Compound; Space group; Case; Functional; Remark; Result
AsGa; -; Rh substitutional on Ga, net spin 1 μB at charge +1 and 2 μB at charge 0; DD-r2SCAN + one-dimensional multiphonon theory with HSE06 coupling; "the spin is unsure; from an extrapolated curve; such values missed their lab check badly, and real capture can be far faster"; direct nonradiative multiphonon hole capture cross section at T = 300 K, initial charge state 0 1.1e-16 cm²
Ge,Ce-codoped polar orthorhombic Hf0.5Zr0.5O2 (Pca2₁) with 3.12% Ge and 3.12% Ce on the cation sites; -; stress-free, one quasi-random Hf15Zr15GeCeO64 cell, uniform polarization reversal with the polar and spacer layers swapping roles; HSE06 on r2SCAN+rVV10 geometries; another path to the same state is lower; calculated energy band gap (at the transition state) 4.26 eV
bare, unpassivated (0001) surface of the α polymorph of Al2O3; -; adsorbed product of the step H2 → H* + H* (H2 dissociates at a bond to H), coverage 0.73 per nm²; r2SCAN on r2SCAN+rVV10 geometries; the product may have lower forms; change in vacuum level on adsorption (after minus before) 0.47 eV
AlNTi2; P63/mmc, no. 194; Sn substitutional on Ti; PBEsol on r2SCAN geometries; not checked against measurements; heat of solution of tin (references: bulk Sn and bulk Ti) 3.97 eV
a-SiO2 (4.1 OH/nm²); -; "reaction O-H* + O-SiMe(OMe)2* → (O)2SiMe(OMe)* + MeOH (later ligand exchange; following O-H* + SiMe(OMe)3 → O-SiMe(OMe)2* + MeOH; the grafted Si is bonded to one O of the surface), 1.45 nm² cell"; HSE06-D3(BJ)//r2SCAN+rVV10 with a CCSD(T) cluster correction; "not checked against measurements; one patch of a glass that a learned potential made"; "reaction energy to the separated products 0.67 eV; reaction energy excluding product desorption 0.34 eV; E_des of the gas-phase product 0.32 eV"
a-HfO2 on a-In3GaZn2O8; -; "O atom (bonded to 1 Zn at 1.98 Å and 3 Hf at 2.06 to 2.55 Å; 2.1 Å from the defect's centre; 1.8 Å into the amorphous HfO2 from the interface) at an O vacancy (charge 0; 0.1 Å into the amorphous HfO2 from the interface) in a stack"; PBEsol ΔSCF on HSE06 geometries; "atoms' shifts narrowly missed their lab check; one small model of the interface"; "O 1s binding energy shift with respect to the same atom without the defect 0.13 eV; O 1s chemical shift due to initial-state effects, relative to the same atom in the defect-free system 0.34 eV; final-state term of ΔE_B(O 1s) relative to the same atom in the defect-free model -0.21 eV"
amorphous GaZnO_x (Ga/Zn = 1/1); -; "O atom (bonded to 2 Ga and 1 Zn; 2.69 Å from the defect) at interstitial H (charge +1; as a hydroxyl; nearest metals Zn at 2.2 Å, Ga at 2.3 Å, Zn at 2.4 Å, Zn at 2.6 Å and Ga at 2.6 Å)"; r2SCAN; "such values missed their lab check; a learned potential made the glass"; "oxygen-17 quadrupolar coupling C_Q 6.20 MHz; η_Q 0.31"
N(CH3)2* → CH3NCH2* + H* over the clean Al-terminated D023-ZrAl3(110) surface; -; -; harmonic transition-state theory on RPBE//rev-vdW-DF2; -; "log10(k_f/s⁻¹) at 200 °C -0.7; log10(k_f/s⁻¹) at 300 °C 1.8; log10(k_f/s⁻¹) at 400 °C 3.5; 300 °C reverse rate constant per site at unit coverages, log10(k/s⁻¹) 11.1"
amorphous In-Ga oxide (In:Ga = 2:1); -; "O atom (of a hydroxyl; neighbours In at 2.22 Å (which has 5 O), Ga at 2.22 Å (6 O), In at 2.43 Å (6 O); H at 0.971 Å; 0.97 Å from the defect) at interstitial H (charge +1; as a hydroxyl; nearest metals In at 2.6 Å, Ga at 2.6 Å, In at 2.7 Å, In at 2.8 Å and In at 3.5 Å), 1 eV broadening, energy scale calibrated to ZnO's measured peak"; r2SCAN with a full core hole; "such values missed their lab check; a learned potential made the glass"; "oxygen K-edge photoabsorption onset (defined by σ reaching 0.25 Mb) 533.16 eV; centroid energy of the O K-edge absorption spectrum between 528 and 548 eV 538.95 eV; O K-edge absorption peak energy (single peak) 535.3 eV"
rutile O2Ti; -; Au substitutional on Ti, net spin 0 μB at charge -1 and 1 μB at charge -2; HSE06; "depends on the cell's size; a lower state was found; such energies were too low in their lab check"; "E_em for electron capture at q = -1 (vertical, if radiative) 0.11 eV; vertical optical transition energy for electron ionization at q = -2 2.21 eV"
rupture of the Si–O bond of Si(OSiH3)3-OH (a molecular model of SiO2) on water attack assisted by 1,2-diaminoethane in aqueous medium; -; 3 further explicit waters, etchant at 1 mol/L, associative path; ωB97M-V/SMD//B3LYP-D4; "this method missed its lab check; in ωB97M-V/SMD it lies below a neighboring minimum, so is no barrier from that side"; ΔG of TS2 vs. separated reactants (H transfer, 25 °C) 35.9 kJ/mol
Sn on Ga's site with added H near the interface of amorphous Al2O3 on amorphous InGaZnO4; -; 2.5 Å into the amorphous InGaZnO4 from interface 2; HSE06; one site in one model; M_tot (spin) for charge state 0 0.00 μ_B
ZrO2 with the monoclinic P21/c structure, Ho acceptors on 12.5% of the cation sublattice, O-site vacancies (3.12%) providing charge compensation; -; stress-free, one quasi-random Zr28Ho4O62 cell; LDA; not checked against measurements; average high-frequency dielectric constant ε_∞ 5.12
gaseous As(vinyl)3; -; name: trivinylarsine; binary-encounter-Bethe (BEB) theory on G0W0 levels//ωB97X-D3(BJ); not checked against measurements; "total electron-impact ionization cross section at 70 eV 20.1 Å²; total electron-impact ionization cross section at 100 eV 19.2 Å²; total electron-impact ionization cross section at 200 eV 14.8 Å²; total electron-impact ionization cross section at 500 eV 8.46 Å²; total electron-impact ionization cross section at 1000 eV 5.08 Å²"
As dangling bond (backed by three Ga) with added OH near the interface of HfO2 on GaAs(110); -; 1.1 Å into the GaAs from interface 2, the lower (110) face of GaAs against HfO2; HSE06; "one site in one model; the site was built around H, so may be tight; a lower structure may be missing; the passivant doesn't stay bonded at the defect; the defect moves or rebonds away from this site; its depth differs with its charge; not checked against measurements"; "binding energy of OH at the defect relative to a free OH radical (positive if bound), same charge -1 before and after 3.48 eV; OH dissociation energy to the free OH radical, Fermi level at the valence-band edge of GaAs 3.36 eV; E_b relative to an isolated OH radical (positive if bound), E_F at midgap of GaAs 3.83 eV; binding energy (positive if bound) relative to a free OH radical, Fermi level at the CBM of GaAs 4.45 eV"
gas-phase reaction AlMeCl2(thf) → AlMeCl2 + THF; -; thf: tetrahydrofuran; a collision-limit estimate on CCSD(T)//PBE0-D3(BJ); not checked against measurements; "common logarithm of an upper bound on the high-pressure-limit rate constant in s⁻¹ at 200 °C 4.5; common logarithm of an upper bound on the high-pressure-limit rate constant in s⁻¹ at 300 °C 7.0; common logarithm of an upper bound on the high-pressure-limit rate constant in s⁻¹ at 400 °C 8.8"
surface step Co(CO)4(ads) → Co(CO)3(ads) + CO(ads) on Co/Si-terminated CoSi(100) with a preadsorbed CH3 coverage of 5.1 nm⁻²; -; 1.17 nm² cell; optB88-vdW//rev-vdW-DF2; "the same calculation in rev-vdW-DF2 missed its lab check on clean surfaces' barriers; a pose with a barely broken bond is lower; an adsorbed state may be short-lived; it may split as it lands; the barrier may be too low, as DFT didn't follow the whole path; no saddle was found on the path"; forward barrier on the proposed reaction coordinate, measured from the adsorbed reactant 0.12 eV
HfF4(100) slab; -; ligand transfer F* + BF2Cl → Cl* + BF3, which hands Cl to a top Hf atom (originally bonded to 6 F), 1.52 nm² cell; transition-state theory on HSE06-D3(BJ)//r2SCAN+rVV10; "r2SCAN+rVV10 missed its lab check on barriers; the products lie above the transition state"; log10 r (r in s⁻¹ per free site) from the gas phase at 1 Torr, 350 °C 4.6
H_O in a-InAlO (In:Al = 2:1); -; -; r2SCAN; "a learned potential made the glass; not checked against measurements"; site-to-site standard deviation of the minimum single-hop barrier from metal-bound H to a hydroxyl, q = +1 0.20 eV
Si–Ge bond cleavage in Si(OH)3-GeH3 (a cluster model of SiGe) by HF together with H3O⁺ in aqueous solution; -; 3 further explicit waters, etchant at 1 mol/L, its parts already together, associative path; ωB97M-V/SMD//B3LYP-D4; this method missed its lab check; "ΔG(separated reactants → reactant complex) at 25 °C 21.1 kJ/mol; G_rel of the 1st TS (Si–F formation with 2-fold H transfer, 25 °C, separated reactants as reference) 65.3 kJ/mol; G(first intermediate, adduct) − G(separated reactants) at 25 °C 48.1 kJ/mol; free energy of the second transition state (Si–Ge bond breaking) relative to the isolated reactants at 25 °C 73.0 kJ/mol; relative Gibbs energy ΔG of INT2 (bond cleaved, incoming group bound to the central atom, 25 °C, separated reactants as zero) 61.0 kJ/mol; ΔG(separated reactants → product complex) at 25 °C -99.2 kJ/mol"
PdSi; Pnma; free-standing 0.87 nm diameter [010] nanowire, 14 atoms per repeat, as Pd7Si7; r2SCAN; -; "average bond length change upon relaxation from the ideal cut -2.2 %; maximum internuclear distance across the wire 7.5 Å"
N_O near the a-Al2O3/a-InGaZn4O7 interface; -; 2.2 Å into the amorphous InGaZn4O7 from interface 1, at a site bonded to 4 Zn; HSE06; "one site in one model; the glass itself may hold the carrier; this method missed its lab check"; "thermodynamic transition level ε(0/-1) relative to the valence band maximum of amorphous InGaZn4O7 1.76 eV; separation between the amorphous InGaZn4O7 conduction-band edge and the 0/-1 trap level, E_C − E_t 0.72 eV; thermodynamic transition level ε(0/-1) relative to the valence band maximum of amorphous Al2O3 1.55 eV; separation between the amorphous Al2O3 conduction-band edge and the 0/-1 trap level, E_C − E_t 3.89 eV"
a-In–Ga–Zn–O with cation ratio In:Ga:Zn = 5:1:6; -; "Zn atom (bonded to 5 O; to 4 O without the defect; 2.68 Å from the defect) at interstitial H (charge -1; as a hydroxyl; nearest metals In at 2.7 Å, Zn at 2.7 Å, Ga at 2.8 Å, Zn at 2.8 Å and Zn at 3.3 Å)"; LAK on r2SCAN geometries; "such values missed their lab check; a learned potential made the glass; it may ionize in a larger cell; metals trap two of the electrons, and in HSE06 such forms are almost never as stable as charge +1"; ⁶⁷Zn quadrupole coupling constant (C_Q) -14.5 MHz
the aqueous equilibrium [VO(H2O)5]²⁺ + C5H7O2⁻ ⇌ [VO(C5H7O2)(H2O)3]⁺ + 2 H2O; -; ligand, in any protonation state: acetylacetonate; PBE0-D3(BJ)/SMD//B3LYP-D4 with no outer waters; "the same calculation in ωB97M-V/SMD missed its lab check; the method's mean absolute error on like measurements is 10.0 log units"; log10 K_assoc at T = 25 °C 23.8
N3Nb4; I4/mmm, no. 139; vacancy-mediated migration of Cd, on Nb's site, paired with a vacancy of Nb; r2SCAN; "not checked against measurements; activation energies built on it missed their lab check"; "E_m in the (001) plane 3.79 eV; upper bound on the 3D migration barrier 4.43 eV; energy of the highest solute–vacancy exchange transition state above the lowest-energy solute–vacancy pair 2.31 eV"
CaMgSi2O6 (amorphous); -; reaction Mg-O + HF → Mg-F + H-O of one molecule with one Mg-O bond, at one 2 Å bond picked for a low transition state, with the attacked Mg bonded to 5 O, and the leaving O to 1 Si, 2 Mg and 1 Ca at angles of 93°, 113° and 118° to the bond; r2SCAN+rVV10; a learned potential made the glass; calculated supercell bandgap at the Γ point prior to insertion of the molecule 4.63 eV
clean Rh(111); -; band of the symmetric Rh-F stretch of F bonded to three Rh (one mode per cell) at the reacting site after the step MoF6 → MoF5* + F*, 1.0 nm² cell; rev-vdW-DF2; the product may have lower forms; average length of the stretching bonds 2.234 Å
aqueous reaction Si(NH2)2F-NHSiH3 + H3PO4 + H3O⁺ (Si–N cleavage, silicon nitride cluster model); -; 3 further explicit waters, etchant at 1 mol/L, its parts already together, associative path; LC-ωPBE-D3(BJ)/SMD//B3LYP-D4; this method missed its lab check; "ΔG(separated reactants → reactant complex) at 25 °C -11.3 kJ/mol; G(first intermediate, adduct) − G(separated reactants) at 25 °C -44.6 kJ/mol; Gibbs free energy of TS2 (3 H transfers) relative to the separated reactants at 25 °C -40.7 kJ/mol; Gibbs energy ΔG of the 2nd intermediate (addition complex) relative to the infinitely separated reactants at 25 °C -84.2 kJ/mol; free energy of the Si–O bond-forming transition state TS3 relative to the isolated reactants at 25 °C -39.0 kJ/mol; ΔG(INT3, adduct) vs. separated reactants at 25 °C -86.0 kJ/mol"
wurtzite-structure AlN containing 25 at.% strontium and 25 at.% germanium relative to total cations; -; stress-free, one quasi-random Al24Sr12Ge12N48 cell; LDA; -; "ε_11^S (static, ⊥ c) 11.36; static dielectric constant along c at fixed strain 13.19"
the reaction Ir(acac)(CO)2* → Ir(CH3C(O)CC(CH3)O)(CO)2* + H* on Ir(111) precovered with 5.6 NH per nm²; -; 1.61 nm² cell, acac: acetylacetonate; RPBE//rev-vdW-DF2; "the layer has a lower arrangement that the search missed; the barrier may be far too high, as the path may not begin at the reactant's lowest pose; the layer rearranges into a higher form than its reference, and a lower one may exist; the search may have missed a lower arrangement of the layer; it binds differently on the clean surface"; transition-state energy relative to that on the clean surface, both referenced to the gas phase 1.21 eV
ordered GeSe0.75S0.25; P-1, no. 2; Sn substitutional on S, an ordered alloy, with the pure elements as reservoirs; HSE06; not checked against measurements; "formation energy ΔE_f with the Fermi level at the center of the bandgap 2.34 eV; preferred defect charge q with the electron chemical potential at mid-gap 0.00 e; energy of formation for net charge +4 with the electron chemical potential at the VBM 1.20 eV; energy of formation for net charge +2 with the electron chemical potential at the VBM 1.65 eV; energy of formation for net charge 0 with the electron chemical potential at the VBM 2.34 eV"
ScF3 (100) facet at its site of sixfold coordination; -; reaction Sc(NH3)2* + 3 F* → Sc vacancy + ScF3(NH3)2(g) at a top Sc atom (originally bonded to 6 F), 1.62 nm² cell; HSE06-D3(BJ)//r2SCAN+rVV10; "not checked against measurements; a state may be metastable; includes a rearrangement of the surface; the vacancy's form may be peculiar to r2SCAN+rVV10"; E_des of the etch product 4.16 eV